{"compound": "InGaAl2B2As6", "space_group": "No. 6", "method": "PET-OMat-S (machine-learned potential)", "vL (polycrystal) [km s⁻¹]": 5.282, "transverse elastic wave velocity in the polycrystal [km s⁻¹]": 3.072, "Debye temperature ΘD from the average sound velocity [K]": 368.2}
{"compound": "Ti-Ru compound Ti3Ru", "space_group": "No. 225", "method": "PET-OMat-S (machine-learned potential)", "vL (polycrystal) [km s⁻¹]": 5.095, "transverse elastic wave velocity in the polycrystal [km s⁻¹]": 2.020, "Debye temperature ΘD from the average sound velocity [K]": 272.5}
{"compound": "Ba-Sr-Ag-Bi compound BaSrAgBi", "space_group": "No. 216", "method": "DFT (PBEsol)", "vL (polycrystal) [km s⁻¹]": 2.954, "transverse elastic wave velocity in the polycrystal [km s⁻¹]": 1.690, "Debye temperature ΘD from the average sound velocity [K]": 173.9}
{"compound": "half-Heusler TiPtGe", "space_group": "No. 216", "method": "vdW-DF3-opt2", "vL (polycrystal) [km s⁻¹]": 4.901, "transverse elastic wave velocity in the polycrystal [km s⁻¹]": 2.450, "Debye temperature ΘD from the average sound velocity [K]": 315.1}
{"compound": "In6AlGa3P2As8", "space_group": "No. 5", "method": "MACE-MPA-0 (machine-learned potential)", "vL (polycrystal) [km s⁻¹]": 4.326, "transverse elastic wave velocity in the polycrystal [km s⁻¹]": 2.268, "Debye temperature ΘD from the average sound velocity [K]": 253.0}
{"compound": "Al5InGa2P2As6", "space_group": "Cm", "method": "PET-MAD-S 1.6+D3(BJ) (machine-learned potential)", "vL (polycrystal) [km s⁻¹]": 5.468, "transverse elastic wave velocity in the polycrystal [km s⁻¹]": 3.092, "Debye temperature ΘD from the average sound velocity [K]": 362.2}
{"compound": "Ba4MgCd3", "space_group": "Im-3m", "method": "DFT (PBEsol)", "vL (polycrystal) [km s⁻¹]": 2.758, "transverse elastic wave velocity in the polycrystal [km s⁻¹]": 1.580, "Debye temperature ΘD from the average sound velocity [K]": 157.8}
{"compound": "Nb-Cu-Pt compound Nb16CuPt", "space_group": "No. 65", "method": "DFT (PBEsol)", "vL (polycrystal) [km s⁻¹]": 5.322, "transverse elastic wave velocity in the polycrystal [km s⁻¹]": 2.470, "Debye temperature ΘD from the average sound velocity [K]": 321.8}
{"compound": "potassium rubidium uranium oxide KRbU2O6", "space_group": "No. 225", "method": "DFT (PBEsol)", "vL (polycrystal) [km s⁻¹]": 5.699, "transverse elastic wave velocity in the polycrystal [km s⁻¹]": 3.120, "Debye temperature ΘD from the average sound velocity [K]": 412.1}
{"compound": "Mn-Pd-Ni-Ga compound MnPdNiGa", "space_group": "No. 119", "method": "DFT (PBEsol)", "vL (polycrystal) [km s⁻¹]": 5.264, "transverse elastic wave velocity in the polycrystal [km s⁻¹]": 2.588, "Debye temperature ΘD from the average sound velocity [K]": 369.1}
{"compound": "Sc6As4TeS", "space_group": "C2/m", "method": "hybrid DFT (HSE06)", "vL (polycrystal) [km s⁻¹]": 5.929, "transverse elastic wave velocity in the polycrystal [km s⁻¹]": 3.547, "Debye temperature ΘD from the average sound velocity [K]": 425.9}
{"compound": "Ta-Ni-Pd-Au compound Ta2Ni3PdAu2", "space_group": "No. 21", "method": "DFT (PBEsol)", "vL (polycrystal) [km s⁻¹]": 4.606, "transverse elastic wave velocity in the polycrystal [km s⁻¹]": 2.133, "Debye temperature ΘD from the average sound velocity [K]": 295.9}